In experiments on undoped PbSe (cubic, Fm-3m), the band gap is 0.27 eV (300 K). When Pt substituting for Pb in rock-salt PbSe (Fm-3m) (3.7% Pt) is calculated with HSE06, the theoretical maximum gap around the Fermi energy is 1.000 eV, the theoretical HOMO-LUMO gap is 1.000 eV, the net μ_spin per cell is 2 μ_B and the maximum spin magnetic moment on a single atom is 0.962 μ_B. When Bi substituting for Sn (site 2 of 2) in trigonal S10Sn3Zr2 (P-3m1) (1 in 9) is calculated with RS-DDH, the theoretical maximum gap around the Fermi energy is 0.549 eV and the theoretical HOMO-LUMO gap is 0.000 eV. When trigonal GaIn4N6Sc (P3) is calculated with vdW-DF2, the theoretical maximum gap around the Fermi energy is 0.904 eV and the theoretical HOMO-LUMO gap is 0.904 eV. When a neutral O vacancy (next to 2 Si) in GeSiO4 (P2221) (24-atom cell) is calculated with HSE06, the theoretical maximum gap around the Fermi energy is 5.599 eV and the theoretical HOMO-LUMO gap is 5.599 eV.